Computed values

Formula  System  Functional  Remark  per-cell infrared absorption intensity summed over x and y in the surface plane [km/mol]
α-cristobalite SiO2(101) with 4.9 single silanols per nm²  band of the O-H stretch of weakly hydrogen-bonded OH bonded to Si (the lower in wavenumber of 2 such; 2 modes per cell) at the reacting site before the step O-H* + Mo(NtBu)2(NMe2)2 → O-Mo(NtBu)2(NMe2)* + HNMe2, 1.6 nm² cell  GGA-PBEsol  not checked against measurements; rough, from few k-points  1100